Computed values

MgLaPtIn3 [Pmma], under biaxial strain of -4.5% in the (001) plane, other dimensions fixed / MACE-MPA-0 (machine-learned potential) / strain energy per atom 53.20 meV atom⁻¹ / mean in-plane normal stress in the tension-positive convention -8.940 GPa
BeZnSe2 [Cm], +1.6% strain along the [010] axis, no transverse cell relaxation / HSE06 / computed E_gap 3.45 eV
Mg2ZnHgTe4 [Aem2] / HSE06 / average volume per atom 32.8 Å³ per atom
BaB2PbO6 [R-3] / HSE06 / average electron effective mass 0.81 m0
Ca4BiSe2Cl [I4/mmm] / PBEsol (remark: doubtful) / average electron effective mass 0.40 m0
Sr3Mn2FeO9 [P3m1] / PBEsol / average volume per atom 10.9 Å³ per atom
C7H4NiO2S7 [C2/c] / HSE06+D3(BJ) / computed E_gap 0.89 eV
HfTa [Pm-3m], -0.75% (001) biaxial strain / r2SCAN / average volume per atom 20.0 Å³ per atom
NaRhSe2 [R-3m] / PBEsol (remark: without LO-TO splitting) / highest Γ-point phonon frequency 240 cm^-1
Cd3AsCl3 [Pm] / r2SCAN / Hill shear modulus 6.27 GPa / Young's modulus (Voigt–Reuss–Hill average) 16.32 GPa / νH 0.301 / longitudinal sound speed in the polycrystalline material 2.364 km/s / speed of sound (shear waves, polycrystal) 1.262 km/s
WIn2OF5 [I4mm] / SevenNet-l3i5 (machine-learned potential) / average volume per atom 20.9 Å³ per atom
perovskite potassium zinc fluoride [Pm-3m] / HSE06@PBE / computed lowest direct bandgap 7.830 eV
Y2CoMnCSi2 [Cm] / HLE17 / computed E_gap 0.00 eV
SrCaMg4O6 [C2/m], +1.5% (001) biaxial strain / HSE06 / unit-cell edge length a 5.342 angstrom / lattice constant b 10.65 angstrom / c 5.222 angstrom / ρ 3.679 g/cm³ / mean distance to the closest neighbouring atom 2.118 angstrom / shortest center-to-vertex distance in the Ca coordination polyhedron 2.611 angstrom
Rb2MgIBr3 [Immm], at 3 GPa / evGW0@PBEsol / computed E_gap 5.97 eV
Ta2W3CrN6 [C2/m] / LDA / D(E) averaged from about 0.4 eV below to about 0.4 eV above EF 0.420 states/eV per atom
C8H4N2Se2 [P21/c], under 0.5 GPa / HSE06+D3 / computed lowest direct bandgap 3.679 eV
potassium uranate [I4/mmm], under biaxial strain of +3% in the (100) plane, other dimensions fixed / MACE-MPA-0 (machine-learned potential) / strain energy per atom 12.54 meV atom⁻¹ / mean in-plane normal stress in the tension-positive convention 3.231 GPa
Ca2SnI6 [R-3m] / LDA (remark: doubtful: it includes the strain energy of another functional's geometry) / ΔEf -1.75 eV per atom
MnGeSe4 [P2/m], spins alternating (010) planes / v2-sregTM / net magnetic moment μ 0.00 Bohr magnetons per atom
KLiSn4Cl10 [I422] / revTPSS / average electron effective mass 0.58 m0
Hf2TiTe6 [C2/m] / rev-vdW-DF2 / ΔEf -0.76 eV per atom
SO2 [I41/amd] / RPA@r2SCAN / E − E(Aea2) 1363 meV atom⁻¹
LaPdCuLi [R3m], +2.4% [11-20]/[1-100] shear strain / PET-OMat-S (machine-learned potential) / strain energy per atom 0.966 meV atom⁻¹ / shear stress σs 0.628 GPa